DFT results

Within LDA, Cl8HfZr (P2) (remark: doubtful: it includes the strain energy of another functional's geometry) is found to have an energy of mixing ΔE_mix (reference states: HfCl4 and ZrCl4, both in space group P2/c) of -0.111 meV atom⁻¹.